DFT results

PBEsol gives GaSiO3 (P-31m) a Θ$_{D}$ (elastic) of 618.5 K.
BLYP gives MgZn3Se4 (P-4m2) a Θ$_{D}$ (elastic) of 266.3 K.
r2SCAN predicts that NbHfCdC (No. 10) has a Θ$_{D}$ (elastic) of 353.5 K.
r2SCAN predicts that NbAlO$_{4}$ (No. 13) has a Θ$_{D}$ (elastic) of 672.5 K.
r2SCAN predicts that Al$_{8}$Ag$_{2}$Ni$_{2}$W$_{3}$Ru (No. 69) has a Θ$_{D}$ (elastic) of 396.9 K.
r2SCAN predicts that Hf$_{2}$SnSrO$_{6}$ (No. 146) has a Θ$_{D}$ (elastic) of 304.3 K.
SevenNet-0 (machine-learned potential) gives AlGaInSb$_{3}$ (No. 8) a Θ$_{D}$ (elastic) of 176.9 K.
PBEsol predicts that Rb$_{2}$AsGeH (No. 11) has a Θ$_{D}$ (elastic) of 172.2 K.
PBEsol gives TiCaN$_{2}$O$_{8}$ (No. 147) a Θ$_{D}$ (elastic) of 559.3 K.
PBEsol gives Pd2Ni3In2 (C2/m) a Θ$_{D}$ (elastic) of 279.6 K.
LDA predicts that SrB$_{2}$O$_{3}$F$_{2}$ (No. 157) has a Θ$_{D}$ (elastic) of 662.0 K.
HISS+SOC gives NbNaO$_{2}$ (No. 187) a Θ$_{D}$ (elastic) of 601.4 K.
PBEsol predicts that AlCuSe$_{2}$ (No. 84) has a Θ$_{D}$ (elastic) of 140.6 K.
PBEsol gives ZrBaSe$_{3}$ (No. 140) (remark: doubtful: two programs disagree under PBEsol) a Θ$_{D}$ (elastic) of 247.8 K.
PBEsol gives YGe$_{3}$ (No. 63) (under 2 GPa) a Θ$_{D}$ (elastic) of 374.5 K.
PBEsol predicts that CoCa$_{3}$O (No. 221) (remark: doubtful) has a Θ$_{D}$ (elastic) of 388.1 K.
optB88-vdW predicts that TlAuSc$_{2}$ (No. 123) has a Θ$_{D}$ (elastic) of 213.0 K.
GAM gives ZnCd$_{2}$MgS$_{4}$ (No. 111) a Θ$_{D}$ (elastic) of 278.4 K.
r2SCAN predicts that Be$_{2}$CdMgSe$_{4}$ (No. 156) has a Θ$_{D}$ (elastic) of 270.5 K.
r2SCAN gives NiLa$_{2}$As (No. 62) a Θ$_{D}$ (elastic) of 238.1 K.
PBEsol gives RuPt (No. 166) a Θ$_{D}$ (elastic) of 418.4 K.
PBEsol predicts that AlZn$_{2}$LiO$_{4}$ (No. 121) has a Θ$_{D}$ (elastic) of 495.6 K.
LDA predicts that Zn$_{3}$CdS$_{3}$Te (No. 160) has a Θ$_{D}$ (elastic) of 269.1 K.
r2SCAN predicts that Al$_{2}$NiS$_{4}$ (No. 12) has a Θ$_{D}$ (elastic) of 459.8 K.
r2SCAN predicts that BiTi$_{2}$As (No. 166) (keeping the Zr$_{2}$BiAs lattice) has a Θ$_{D}$ (elastic) of 232.9 K.
PBEsol predicts that Ca2CdO3 (P-3m1) has a Θ$_{D}$ (elastic) of 497.3 K.
PBEsol+D3 gives SnMgCl$_{6}$ (No. 148) a Θ$_{D}$ (elastic) of 305.2 K.
MACE-MPA-0 (machine-learned potential) gives Zn$_{6}$Mn (No. 65) a Θ$_{D}$ (elastic) of 308.4 K.
PBEsol predicts that Bi$_{2}$ScKO$_{6}$ (No. 146) has a Θ$_{D}$ (elastic) of 348.7 K.
PBEsol predicts that PtNiSi$_{2}$ (No. 26) (keeping the IrPtSi$_{2}$ lattice) has a Θ$_{D}$ (elastic) of 377.0 K.
PBEsol predicts that SrZnGe2O6 (R-3) has a Θ$_{D}$ (elastic) of 462.2 K.
r2SCAN predicts that GeHfO$_{3}$ (No. 160) has a Θ$_{D}$ (elastic) of 375.1 K.